First-principles data

With DFT (r2SCAN), we obtain for monoclinic FeCo3Rh4As8 (space group Cm) a volume of 14.4 Å3/atom. With DFT (r2SCAN), we obtain for Nb5Se4 (space group I4/m) a lattice parameter along the a axis of 9.940 angstrom and a lattice parameter c of 3.451 angstrom. Experiment gives Nb5Se4 (I4/m) a = 9.871, c = 3.453 Å (Ti5Te4 type).